Crystal, System, Functional, Remark, Bader net atomic charge (NAC) of In [e], Δz of the In atom (positive outward) [Å], Minimum In-surface bond length [Å], Number of surface bonds retained by the In atom
fluorinated bixbyite In2O3(111) with 3.4 F/nm², "top In atom (originally bonded to 3 O and 3 F) carrying 1 H (the surface has 1 F fewer), simulation cell with a 1.78 nm² cross-section parallel to the surface", r2SCAN+rVV10, a state may be metastable, 1.89, 0.09, 2.13, 5